First-principles data

When Ru3ZnGe2 (space group P4/mmm) is calculated with OFR2, the electronic density of states near the Fermi level (within about 0.4 eV) is 0.671 states/eV per atom.

We ran optB88-vdW on BaZnF5 (space group C2/c) and found that its electronic density of states near the Fermi level (within about 0.4 eV) is 1.003 states/eV per atom.